Calculated properties

crystal	symmetry	system	theory	result
famatinite Cu₃SbS₄	I4̄2m, No. 121	point defect Co_{Sb}, 1 in 4	PET-OMat-S (machine-learned potential)	ΔE_sub 0.0 eV
Ti2PtNi2	-	(100) film, about 10 Å thick (on the ordered crystal's own axes), with Pd for the outermost Ni	r2SCAN	density of states within about 0.2 eV of the Fermi energy 0.589 states/eV per atom